{"compound": "LiCa2AgCl6", "space_group": "R3", "method": "GGA-PBEsol", "formation energy [eV/atom]": -1.93}
{"compound": "PdCu2Cd2", "space_group": "R-3m, no. 166", "method": "HSE03", "volume [Å³/atom]": 16.1}
{"compound": "K2TeBr6", "space_group": "I4/m", "method": "LDA", "remark": "doubtful", "hole mass (harmonic mean over directions) [m_e]": 2.176}
{"compound": "MgNbFeAl", "space_group": "F-43m, no. 216", "method": "HSE", "electron effective mass [m_e]": 0.33}